At the DFT-PBEsol level, Sc2SSe2 [#71] shows a computed minimum direct band gap of 0.866 eV.
According to TPSS, K3P [#194] has a computed minimum direct band gap of 0.432 eV.
According to DFT-HSE06, Cs2SrCaI6 [Fm-3m] has a computed minimum direct band gap of 4.654 eV.
At the r2SCAN+rVV10+SOC level, MgCd2Hg2Se5 [#119] (uniaxial ε_[110] = -3.6%, ε⊥ = 0) shows a computed minimum direct band gap of 0.402 eV.
At the GLLB-SC level, AgAlSnS4 [#82] (ε_biax = +1.6% in the (001) plane) shows a computed minimum direct band gap of 3.188 eV.
According to DFT-HSE06, Ga3SiCN3 [#6] has a computed minimum direct band gap of 3.846 eV.
According to DFT-HSE06, LuSc2Ga2N5 [#166] has a computed minimum direct band gap of 2.722 eV.
According to DFT-r2SCAN, KBrF6 [#148] (using the KClF6 cell parameters) has a computed minimum direct band gap of 4.200 eV.